PBEsol on rescaled r2SCAN geometries predicts that the Ru–Ru solute pair (both atoms on Mo lattice sites) in Mo [Im$\bar{3}$m] (108-site supercell, 2.92 Å apart, on lattice sites 2.73 Å apart, sharing no host neighbours) (remark: the same calculation in r2SCAN missed its lab check on indium's pairs in Cu and Ag) has an E$_{b}$ (positive if bound) of 0.102 eV.